Simulation summary

Calculations on KAg₂MnCl₈ (P1̄) with r²SCAN+U+rVV10 yield a formation energy of -1.01 eV atom⁻¹.